Calculated properties

Calculations on Zn<sub>2</sub>Hg<sub>4</sub>S<sub>3</sub>Te<sub>3</sub> (P3m1) with B3LYP yield a calculated direct gap E<sub>g</sub>,dir of 0.600 eV. With HSE06, we obtain for lithium iridium tin oxide (LiIrSn<sub>2</sub>O<sub>6</sub>) (R3) an elastic modulus C<sub>33</sub> of 208.6 GPa, an elastic modulus C<sub>44</sub> of 90.43 GPa, a Voigt-Reuss-Hill Poisson ratio ν<sub>VRH</sub> of 0.284, a v<sub>L</sub> (polycrystal) of 5.722 km/s, a transverse acoustic velocity v<sub>T</sub> in polycrystalline form of 3.145 km/s and a Debye temperature Θ<sub>D</sub> from the average sound velocity of 466.2 K. Calculations on In<sub>2</sub>Al<sub>4</sub>As<sub>5</sub>Bi (P3m1) ((0001) in-plane biaxial strain of -1.5%) with HSE06 yield an a-axis lattice constant of 4.115 Å, a c of 20.84 Å, a theoretical density of 5.006 g/cc, a ⟨d<sub>NN</sub>⟩ of 2.503 Å, a smallest first-neighbour distance of bismuth of 2.631 Å and a longest Bi–X distance (X = first-shell neighbor) of 2.724 Å. With r2SCAN, we obtain for YScAu2Si2 (P3m1) a volume of 19 A^3/atom.